GaNi2Al (Fm-3m) | PET-OMat-S (machine-learned potential) | arithmetic mean of the Voigt and Reuss shear moduli 56.71 GPa | Hill Young's modulus E_H 151.7 GPa | elastic stiffness c11 186.0 GPa | elastic stiffness c12 140.9 GPa | elastic stiffness c44 103.2 GPa | Poisson's ratio (Voigt–Reuss–Hill average) 0.338
Hg2ZnSe2Te (I-4m2) | Stillinger-Weber (force field) | arithmetic mean of the Voigt and Reuss shear moduli 16.77 GPa | Hill Young's modulus E_H 45.31 GPa | elastic stiffness c11 71.57 GPa | elastic stiffness c12 35.36 GPa | elastic stiffness c13 42.64 GPa | elastic stiffness c33 71.14 GPa
HfPo (P63/mmc) | PET-MAD-S 1.6 (machine-learned potential) | arithmetic mean of the Voigt and Reuss shear moduli 48.72 GPa | Hill Young's modulus E_H 122.9 GPa | elastic stiffness c11 139.7 GPa | elastic stiffness c12 42.16 GPa | elastic stiffness c13 55.25 GPa | elastic stiffness c33 201.1 GPa
Ba2GeTe3 (P-3m1), in the Ba2SnTe3 lattice | DFT (r2SCAN) | arithmetic mean of the Voigt and Reuss shear moduli 18.18 GPa | Hill Young's modulus E_H 44.78 GPa | elastic stiffness c11 49.08 GPa | elastic stiffness c12 12.32 GPa | elastic stiffness c13 19.96 GPa
LaAgF4 (P4/mmm) | DFT (r2SCAN) | arithmetic mean of the Voigt and Reuss shear moduli 24.31 GPa | Hill Young's modulus E_H 65.73 GPa | elastic stiffness c11 142.6 GPa | elastic stiffness c12 62.79 GPa | elastic stiffness c13 46.51 GPa
C16H10ZnN4O2 (P-1) | rVV10 | arithmetic mean of the Voigt and Reuss shear moduli 5.37 GPa | Hill Young's modulus E_H 14.69 GPa | Poisson's ratio (Voigt–Reuss–Hill average) 0.369
Fe3N (P-6m2) | MACE-MPA-0 (machine-learned potential) | arithmetic mean of the Voigt and Reuss shear moduli 49.23 GPa | Hill Young's modulus E_H 132.0 GPa | elastic stiffness c11 197.2 GPa | elastic stiffness c12 107.0 GPa | elastic stiffness c13 74.10 GPa | elastic stiffness c33 364.2 GPa; vs experiment: Fe3N (ε, P6322): shear modulus 78 GPa, Young's modulus 203 GPa
BeAg2GeS4 (I-4) | PET-OMat-S (machine-learned potential) | arithmetic mean of the Voigt and Reuss shear moduli 23.30 GPa | Hill Young's modulus E_H 62.41 GPa | elastic stiffness c11 92.11 GPa | elastic stiffness c12 56.75 GPa | elastic stiffness c13 52.96 GPa | elastic stiffness c33 76.59 GPa
ZnNiO2 (Pmmm) | rigid-ion Morse (force field) | arithmetic mean of the Voigt and Reuss shear moduli 115.0 GPa | Hill Young's modulus E_H 287.6 GPa | max. Γ phonon freq. (computed cell) 732.1 cm⁻¹ | Poisson's ratio (Voigt–Reuss–Hill average) 0.250 | longitudinal wave speed c_L in a polycrystal 6.974 km s⁻¹ | transverse acoustic velocity v_T in polycrystalline form 4.025 km s⁻¹
TlCuSnTe3 (P21/m) | PET-OMAD-S (machine-learned potential) | arithmetic mean of the Voigt and Reuss shear moduli 14.86 GPa | Hill Young's modulus E_H 38.37 GPa | Poisson's ratio (Voigt–Reuss–Hill average) 0.291 | longitudinal wave speed c_L in a polycrystal 2.606 km s⁻¹ | transverse acoustic velocity v_T in polycrystalline form 1.414 km s⁻¹ | Debye temperature from elastic wave velocities 153.5 K
WCoPt6 (Fmmm) | PET-OMat-S (machine-learned potential) | arithmetic mean of the Voigt and Reuss shear moduli 91.61 GPa | Hill Young's modulus E_H 244.5 GPa | Poisson's ratio (Voigt–Reuss–Hill average) 0.334 | longitudinal wave speed c_L in a polycrystal 4.345 km s⁻¹ | transverse acoustic velocity v_T in polycrystalline form 2.168 km s⁻¹ | Debye temperature from elastic wave velocities 293.3 K
Zn4SSe2Te (R3m) | PET-MAD-S 1.6 (machine-learned potential) | arithmetic mean of the Voigt and Reuss shear moduli 29.59 GPa | Hill Young's modulus E_H 76.08 GPa | elastic stiffness c11 103.7 GPa | elastic stiffness c12 38.98 GPa | elastic stiffness c13 33.28 GPa | elastic stiffness c33 114.2 GPa